- amorphous In-Zn-O with In:Zn = 1:5, O atom (bonded to 4 Zn; 3.03 Å from the defect) at interstitial H (charge +1; as a hydroxyl; nearest metals Zn at 2.2 Å, Zn at 2.3 Å, Zn at 2.5 Å, Zn at 2.8 Å and Zn at 2.9 Å): LAK on r2SCAN geometries (remark: such values missed their lab check; a learned potential made the glass) ¹⁷O quadrupole coupling constant (C_Q) 2.98 MHz
- zinc-blende GeSi (F-43m), Na_{Si}, ordered cell, neutral defect with 1 unpaired spin: HSE (remark: rough, as its spin state depends on the k-points; rough, as an atom is too loosely held to be harmonic) Na–Ge bond-stretching force constant (closest Ge atom among the neighbours of Na and of its original site) 3.5 eV/Å², Na–Ge bond-stretching force constant (2nd to 4th closest Ge atoms among the neighbours of Na and of its original site) 2.7 eV/Å²
- iron (Im-3m), cleavage along a (100) plane doped with Al at Fe sites, Al coverage 3.22 atoms nm⁻² or 1 per 4 primitive 1×1 cells, no net cell charge, cleavage through a 1.39 Å interlayer gap: GGA-PBEsol largest magnetic moment on any atom after rigid separation by 0.25 Å 2.34 Bohr magnetons, largest magnetic moment on any atom after rigid separation by 0.45 Å 2.48 Bohr magnetons, largest magnetic moment on any atom after rigid separation by 0.65 Å 2.57 Bohr magnetons, largest magnetic moment on any atom after rigid separation by 0.9 Å 2.63 Bohr magnetons, largest magnetic moment on any atom after rigid separation by 1.4 Å 2.80 Bohr magnetons, largest magnetic moment on any atom after rigid separation by 2.2 Å 2.91 Bohr magnetons
- Si-Si bond cleavage in Si(SiH3)F2-SiH3 (a cluster model of silicon) by HF2⁻ in aqueous solution, with 1 more explicit water and 1 M etchant, adduct-forming associative path: ωB97M-V/SMD//B3LYP-D4 (remark: this method missed its lab check; with so few waters the barrier may be far off) largest free energy barrier at 25 °C measured from the reactants or any preceding minimum 54.0 kJ/mol, lg(k/s⁻¹) per bond from Eyring theory at 25 °C and c(etchant) = 1 mol/L 3.3, base-10 logarithm of the second-order rate constant per bond in L/(mol·s) from the Eyring equation at 25 °C and infinite dilution 4.1
- clean Al(111), ordered monolayer of the carboxylic acid C12H22O2 (R-COOH → RCOO* + ½ H2, R = undec-10-enyl), 4.84 molecules per square nanometre, with 1 in the computational cell: BEEF-vdW on rev-vdW-DF2 geometries (remark: not checked against measurements; a thicker slab binds a little more weakly) grafting energy per molecule from the vapour onto the ungrafted surface (favourable when negative) -2.27 eV
- N occupying an interstitial site under the (131) surface of TiSi2 in the C54 structure with mixed Si/Ti termination, lattice constants a < b < c, 1.4 N per nm², energetically preferred site up to 2.15 Å deep: rev-vdW-DF2 (remark: this method missed its lab check on pure metals) solution energy of nitrogen with respect to gaseous NH3 less 3/2 H2 (exothermic negative) 0.56 eV, energy referenced to nitrogen adsorbed on the surface 1.34 eV
- GaP (F-43m), As on Ga's site at the Ga core of the 90° Shockley partial, Burgers vector 1/6⟨112⟩, line along ⟨110⟩, glide plane (111), core structure: glide set, with the double-period reconstruction, one defect per 15.4 Å of line: dielectric-dependent r2SCAN hybrid on r2SCAN geometries (remark: the same calculation in r2SCAN missed its lab check in Si; includes the potential of a charged line, which depends on the cell) defect–dislocation interaction energy at E_F = E_g/2 above the VBM, attraction counted as positive, charge +2 at the core and +1 in bulk 1.84 eV
- monoclinic Hf0.5Zr0.5O2, space group P21/c, doped with strontium (6.25% of cation sites) and containing 3.12% compensating oxygen vacancies, in-plane cell vectors of the polar phase's (001) plane scaled by 0% biaxial strain, own orientation of lowest energy, one special quasi-random Hf15Zr15Sr2O62 cell: GGA-PBEsol (remark: not checked against measurements) film energy relative to the polar orthorhombic phase (Pca2_1) film -25.5 meV per formula unit
- N migration along the Σ5 (310)[001] symmetric tilt grain boundary in fcc Rh: RPBE (remark: the same calculation in r2SCAN missed its lab check) relative energy of substitutional N, referenced to the most stable N state there 1.41 eV
- H_Mo in Mo3Si(110) (Si-terminated, site depth 0.6 Å), H relaxed to one side of the vacancy, including the energy of vacancy formation: rev-vdW-DF2 H height above the topmost atoms of the clean surface -0.47 Å, H offset from the lattice site 1.57 Å, d_min(H–Mo) 1.87 Å, H Bader charge -0.29 e, maximum relaxation distance of any host atom 0.07 Å
- InAl3P4 (P-43m), Rh_{Al}, ordered alloy: r2SCAN with HSE06 band edges ZPL energy for electron capture by the +1 charge state 1.59 eV, d_FC (electron capture, initial charge state +1) 0.16 eV, ⟨ħω⟩ (e⁻ capture, initial q = +1) 36 meV, lower-bound Huang-Rhys factor for capture of an electron by the defect with charge +1 4.4, configuration-coordinate crossing-point barrier for electron capture by the +1 charge state 3.16 eV, PL FWHM (300 K, electron capture, initial charge +1) 0.23 eV
- V_Ga near the Al2SiO5/GaN(0001) interface, 0.8 Å into GaN from interface 1, Ga-face GaN (0001) / Al2SiO5, mixed 3 N, 1 O coordination: HSE (remark: one site in one model; a metastable level; the defect moves or rebonds away from this site; includes a wider rearrangement of the stack; not converged with the cell's size; this method missed its lab check; includes rebonding) trap energy E_T − E_v in GaN band-edge reference, vertical transition +2 → +1 3.29 eV, structural relaxation energy after vertical charging, q = +2 to q = +1 2.06 eV, trap energy E_T − E_v in GaN band-edge reference, vertical transition +1 → +2 -0.10 eV, structural relaxation energy after vertical charging, q = +1 to q = +2 1.33 eV, ΔQ (+2/+1) 17.6 amu^½ Å
- aqueous reaction SiF2NH(SiH2NH) (ring cluster model of silicon nitride) + H3O⁺ with acid hydrolysis of the Si–N bond at SiF2-NH, 3 additional explicit water molecules, 1 M etchant, direct pathway without adduct formation: ωB97M-V/C-PCM//B3LYP-D4 (remark: this method missed its lab check) G_rel of the reactant complex (RC) at 25 °C, with the infinitely separated reactants set to zero 39.9 kJ/mol, free energy of the product complex with respect to the isolated reactants at 25 °C -113.5 kJ/mol
- wurtzite aluminum nitride, Mg_{Al}–S_{N}, charge +1, spin 1/2, about Cs symmetry, nucleus: N with 4 Al at 1.86 to 1.90 Å, 2.96 Å from the atom with the most spin, mean of 2 alike: DD-PBE0 on HSE06 geometries ¹⁴N Fermi contact hyperfine constant 0.92 MHz, ¹⁴N anisotropic hyperfine constant b (A∥ = a + 2b) 1.66 MHz, ¹⁴N NQCC -0.09 MHz, local spin population from Voronoi analysis 0.027 electrons
- alpha-cristobalite SiO2 (101) surface carrying 4.9 × 10¹⁴ single silanols/cm², band of the torsion of OH bonded to Si (one mode per cell) at the reacting site before the step Hf-O-H* + SiMe3(NMe2) → Hf-O-SiMe3* + HNMe2 (earlier: HfCl4 binds at O-H and loses Cl as HCl, then H2O replaces the grafted group's Cl with OH, releasing HCl (three times)), cell area 1.6 nm²: GGA-PBEsol (remark: not checked against measurements) infrared intensity per cell for polarization perpendicular to the surface 12 km/mol
- rock-salt magnesia, Sc_{Mg}–Sc_{Mg}, charge 0, spin 1, about D2h symmetry, nucleus: Sc with 6 O at 2.17 to 2.25 Å, part of the defect and with the most spin, mean of 2 alike: HSE (remark: transition-metal guests' couplings missed their lab check; the orbital term is left out, and may be large) Fermi contact hyperfine coupling of ⁴⁵Sc -8.82 MHz, (A_∥ − a_iso)/2 for the ⁴⁵Sc nucleus 12.0 MHz
- beta-gallia (C2/m), Si_{Ga}–O_{i}, charge +1, at a 4-fold site of Ga and a 3-fold site of O, Cs symmetry, local vibrational mode: the 2nd highest of 5: RPBE at r2SCAN's lattice (remark: its lab check passed, but had no case like this) harmonic vibrational wavenumber 929 1/cm
- reaction MoHCp(CO)3* → MoCp(CO)3* + H* on Mo(110) precovered with 9.1 NH per nm², surface cell area 1.75 nm²: harmonic transition-state theory on RPBE//rev-vdW-DF2 (remark: the layer has a lower arrangement that the search missed; no saddle was found on the path; may be too fast, as any rise to the separated fragments isn't counted) log10 of the reactive sticking probability at 300 °C, assuming no blocking by the layer -1.5
- silicon carbide (P63mc), Ga substituting for Si at an a-type threading edge dislocation (TED), 4H, Burgers vector b = 1/3⟨11-20⟩, dislocation line ∥ [0001], (1-100) glide plane, most stable core found, one defect every 10.1 Å along the dislocation: HSE06 on r2SCAN geometries (remark: the same calculation in r2SCAN missed its lab check in Si; may not be converged with the cell's size; a better reconstructed core would probably bind less) binding energy to the dislocation (positive = attractive) at a Fermi level 0.97 eV above the VBM 1.92 eV, binding energy to the dislocation (positive = attractive) at a Fermi level 1.89 eV above the VBM 1.52 eV
- V- and N-doped o-ZrO2 (Pca2₁), V on 3.12% of cation sites and N on 1.56% of anion sites, zero external stress, one Zr31VO63N SQS supercell, one domain, index 1 for the long axis and 3 for the polar axis, pointing along P relative to fluorite: r²SCAN (remark: not checked against measurements; functionals disagree widely) piezoelectric stress constant e33 -1.54 C m⁻²
- WCl5 adsorption complex on clean Ti(0001), intact molecule, surface coverage 0.84 nm^-2: rev-vdW-DF2 (remark: the same calculation in r2SCAN+rVV10 missed its lab check; the program warned about an electronic state; at best metastable, as a reacted form is lower in r2SCAN+rVV10) adsorption energy, defined as E(adsorbate/surface) − E(surface) − E(free adsorbate) -8.11 eV
- the aqueous oxidation of the Si-H bond of Si(SiH3)F2-H (a cluster model of silicon) by H2O2 with HCl, 3 further explicit waters, etchant at 1 mol/L, its parts already together, multistep oxidation: r2SCAN-D4/SMD//B3LYP-D4 (remark: this method missed its lab check; the change with temperature is unreliable) lg(k/s⁻¹) per bond from Eyring theory at 80 °C and c(preassociated etchant) = 1 mol/L 3.0
- gas-phase reaction Mo(CO)5(PH3) → Mo(CO)4(PH3) + CO: PBE0-D3(BJ) (remark: this method missed its lab check) ΔS_rxn at 298 K and 1 bar 155 J/(mol K)
- the gas-phase protolysis Ta(CH3)2Cl2I + HI → Ta(CH3)Cl2I2 + CH4: CCSD(T)//ωB97X-D3(BJ) (remark: the same calculation in ωB97M-V missed its lab check on transition metals' reaction enthalpies) ΔH of reaction at 298 K -129.1 kJ/mol